First-principles data

1. SrAl2S4 (I422): RPA@r²SCAN formation enthalpy -1.8 eV atom⁻¹
2. YTiNb2Ge2 (P4mm, tetragonal): BEEF-vdW formation enthalpy -0.5 eV atom⁻¹
3. ScAl3O6 (P-6m2): SCAN+rVV10 formation enthalpy -3.2 eV atom⁻¹
4. LaPdSb (F-43m, cubic): AM05 formation enthalpy -1.1 eV atom⁻¹
5. Al2Ga2TeSe2S (Pm, monoclinic): r²SCAN+D3(BJ) formation enthalpy -0.7 eV atom⁻¹
6. Mg2Cd2ZnS5 (Imm2, orthorhombic): r2SCAN formation enthalpy -1.2 eV atom⁻¹
7. Ca8Cu3Ag (P422, tetragonal): PBEsol formation enthalpy -0.1 eV atom⁻¹
8. Ca6Al2O (C2/m, monoclinic): WC (remark: doubtful: it includes the strain energy of another functional's geometry) formation enthalpy -0.8 eV atom⁻¹
9. RbK3Tl2I6 (C2, monoclinic): PET-MAD-S 1.6 (machine-learned potential) formation enthalpy -1.5 eV atom⁻¹
10. Sr2TiZrO6 (C2/m, monoclinic): r2SCAN formation enthalpy -3.5 eV atom⁻¹
11. alpha-ThSiO4: PBEsol formation enthalpy -3.5 eV atom⁻¹ [experiment: formation enthalpy -2117.5 kJ/mol (thorite, 298.15 K)]
12. Mg2BeHgZn2Te3S3 (P1, triclinic): r2SCAN formation enthalpy -0.8 eV atom⁻¹